Computed values

With r2SCAN+rVV10 on rescaled r2SCAN geometries, we obtain for the bound vacancy–chlorine pair in Pd (space group #225) (equilibrated vacancies, P_Cl₂ = 1 bar, provided no compound phase forms) (remark: not checked against measurements; run without spin, though r2SCAN would give the crystal moments) a base-10 logarithm of the solid solubility of chlorine at 100 °C in atoms per matrix atom of -18.0, a base-10 logarithm of the solid solubility of chlorine at 400 °C in atoms per matrix atom of -11.2 and a base-10 logarithm of the solid solubility of chlorine at 800 °C in atoms per matrix atom of -8.0.

With PBEsol on rescaled r2SCAN geometries, we obtain for Clᵢ in AlNi₃ (space group #221) (at 1 bar Cl₂, assuming no compound formation) (remark: not checked against measurements; run without spin, though r2SCAN would give the crystal moments; the small cell strains the interstitial, raising its energy) a base-10 logarithm of the solid solubility of chlorine at 100 °C in atoms per matrix atom of -53.2, a base-10 logarithm of the solid solubility of chlorine at 400 °C in atoms per matrix atom of -31.5 and a base-10 logarithm of the solid solubility of chlorine at 800 °C in atoms per matrix atom of -21.4.

With r2SCAN meta-GGA, we obtain for Clᵢ in Al₂Pt (space group #225) (at 1 bar Cl₂, assuming no compound formation) (remark: not checked against measurements; a lower, broken-up form of the interstitial isn't counted) a base-10 logarithm of the solid solubility of chlorine at 100 °C in atoms per matrix atom of -35.1, a base-10 logarithm of the solid solubility of chlorine at 400 °C in atoms per matrix atom of -20.6 and a base-10 logarithm of the solid solubility of chlorine at 800 °C in atoms per matrix atom of -13.8.

Calculations on Cl trapped at a vacancy in Cu (space group Fm-3m) (vacancies in equilibrium, under 1 bar of Cl2, if no compound forms) with r2SCAN meta-GGA (remark: not checked against measurements) yield a base-10 logarithm of the solid solubility of chlorine at 100 °C in atoms per matrix atom of -26.0, a base-10 logarithm of the solid solubility of chlorine at 400 °C in atoms per matrix atom of -15.9 and a base-10 logarithm of the solid solubility of chlorine at 800 °C in atoms per matrix atom of -11.1.

Calculations on Clᵢ in Ir (space group #225) (at 1 bar Cl₂, assuming no compound formation) with r2SCAN meta-GGA (remark: not checked against measurements; the small cell strains the interstitial, raising its energy) yield a base-10 logarithm of the solid solubility of chlorine at 100 °C in atoms per matrix atom of -117.4, a base-10 logarithm of the solid solubility of chlorine at 400 °C in atoms per matrix atom of -67.3 and a base-10 logarithm of the solid solubility of chlorine at 800 °C in atoms per matrix atom of -44.1.

Calculations on Clᵢ in Al₃Ru₂ (space group #139) (at 1 bar Cl₂, assuming no compound formation) with PBEsol on rescaled r2SCAN geometries (remark: not checked against measurements) yield a base-10 logarithm of the solid solubility of chlorine at 100 °C in atoms per matrix atom of -57.9, a base-10 logarithm of the solid solubility of chlorine at 400 °C in atoms per matrix atom of -34.5 and a base-10 logarithm of the solid solubility of chlorine at 800 °C in atoms per matrix atom of -23.6.

With r2SCAN+rVV10 on rescaled r2SCAN geometries, we obtain for Clᵢ in RuSi (space group #221) (at 1 bar Cl₂, assuming no compound formation) (remark: not checked against measurements; the small cell strains the interstitial, raising its energy) a base-10 logarithm of the solid solubility of chlorine at 100 °C in atoms per matrix atom of -124.0, a base-10 logarithm of the solid solubility of chlorine at 400 °C in atoms per matrix atom of -70.8 and a base-10 logarithm of the solid solubility of chlorine at 800 °C in atoms per matrix atom of -46.0.

Calculations on Clᵢ in Al₂Cu (space group #140) (at 1 bar Cl₂, assuming no compound formation) with r2SCAN+rVV10 on rescaled r2SCAN geometries (remark: not checked against measurements) yield a base-10 logarithm of the solid solubility of chlorine at 100 °C in atoms per matrix atom of -20.1, a base-10 logarithm of the solid solubility of chlorine at 400 °C in atoms per matrix atom of -13.3 and a base-10 logarithm of the solid solubility of chlorine at 800 °C in atoms per matrix atom of -10.1.

With RPBE on rescaled r2SCAN geometries, we obtain for interstitial Cl in RhAl (space group Pm-3m) (under 1 bar each of HCl and H2, if no compound forms) (remark: not checked against measurements; the small cell strains the interstitial, raising its energy) a base-10 logarithm of the solid solubility of chlorine at 100 °C in atoms per matrix atom of -109.4, a base-10 logarithm of the solid solubility of chlorine at 400 °C in atoms per matrix atom of -62.7 and a base-10 logarithm of the solid solubility of chlorine at 800 °C in atoms per matrix atom of -41.0.

Calculations on interstitial Cl in ZrN (space group Fm-3m) (Cl takes a site of N and pushes that atom out, under 1 bar each of HCl and H2, if no compound forms) with r2SCAN+rVV10 on rescaled r2SCAN geometries (remark: not checked against measurements; the small cell strains the interstitial, raising its energy) yield a base-10 logarithm of the solid solubility of chlorine at 100 °C in atoms per matrix atom of -102.9, a base-10 logarithm of the solid solubility of chlorine at 400 °C in atoms per matrix atom of -59.2 and a base-10 logarithm of the solid solubility of chlorine at 800 °C in atoms per matrix atom of -38.8.

With r2SCAN+rVV10 on rescaled r2SCAN geometries, we obtain for the bound vacancy–chlorine pair in Ta (space group #229) (vacancies in thermal equilibrium, HCl and H₂ partial pressures of 1 bar each, neglecting compound formation) (remark: not checked against measurements) a base-10 logarithm of the solid solubility of chlorine at 100 °C in atoms per matrix atom of -35.4, a base-10 logarithm of the solid solubility of chlorine at 400 °C in atoms per matrix atom of -21.5 and a base-10 logarithm of the solid solubility of chlorine at 800 °C in atoms per matrix atom of -14.9.

With RPBE on rescaled r2SCAN geometries, we obtain for Clᵢ in Al₃Ti (space group #139) (in 1 bar HCl + 1 bar H₂, provided no compound precipitates) (remark: not checked against measurements) a base-10 logarithm of the solid solubility of chlorine at 100 °C in atoms per matrix atom of -69.0, a base-10 logarithm of the solid solubility of chlorine at 400 °C in atoms per matrix atom of -40.6 and a base-10 logarithm of the solid solubility of chlorine at 800 °C in atoms per matrix atom of -27.3.

Calculations on the bound vacancy–chlorine pair in Pt (space group #225) (equilibrated vacancies, P_Cl₂ = 1 bar, provided no compound phase forms) with r2SCAN meta-GGA (remark: not checked against measurements; run without spin, though r2SCAN would give the crystal moments) yield a base-10 logarithm of the solid solubility of chlorine at 100 °C in atoms per matrix atom of -38.7, a base-10 logarithm of the solid solubility of chlorine at 400 °C in atoms per matrix atom of -23.0 and a base-10 logarithm of the solid solubility of chlorine at 800 °C in atoms per matrix atom of -15.6.

Calculations on Clᵢ in W (space group #229) (at 1 bar Cl₂, assuming no compound formation) with r2SCAN+rVV10 on rescaled r2SCAN geometries (remark: not checked against measurements) yield a base-10 logarithm of the solid solubility of chlorine at 100 °C in atoms per matrix atom of -117.2, a base-10 logarithm of the solid solubility of chlorine at 400 °C in atoms per matrix atom of -67.0 and a base-10 logarithm of the solid solubility of chlorine at 800 °C in atoms per matrix atom of -43.6.

With r2SCAN+rVV10 on rescaled r2SCAN geometries, we obtain for Cl trapped at a vacancy in Mo (space group Im-3m) (vacancies in equilibrium, under 1 bar each of HCl and H2, if no compound forms) (remark: not checked against measurements) a base-10 logarithm of the solid solubility of chlorine at 100 °C in atoms per matrix atom of -57.9, a base-10 logarithm of the solid solubility of chlorine at 400 °C in atoms per matrix atom of -33.9 and a base-10 logarithm of the solid solubility of chlorine at 800 °C in atoms per matrix atom of -22.6.

Calculations on the bound vacancy–chlorine pair in Ru (space group #194) (vacancies in thermal equilibrium, HCl and H₂ partial pressures of 1 bar each, neglecting compound formation) with RPBE on rescaled r2SCAN geometries (remark: not checked against measurements) yield a base-10 logarithm of the solid solubility of chlorine at 100 °C in atoms per matrix atom of -68.8, a base-10 logarithm of the solid solubility of chlorine at 400 °C in atoms per matrix atom of -40.2 and a base-10 logarithm of the solid solubility of chlorine at 800 °C in atoms per matrix atom of -26.8.

With r2SCAN+rVV10 on rescaled r2SCAN geometries, we obtain for interstitial Cl in Rh (space group Fm-3m) (under 1 bar of Cl2, if no compound forms) (remark: not checked against measurements; the small cell strains the interstitial, raising its energy) a base-10 logarithm of the solid solubility of chlorine at 100 °C in atoms per matrix atom of -76.6, a base-10 logarithm of the solid solubility of chlorine at 400 °C in atoms per matrix atom of -44.7 and a base-10 logarithm of the solid solubility of chlorine at 800 °C in atoms per matrix atom of -29.9.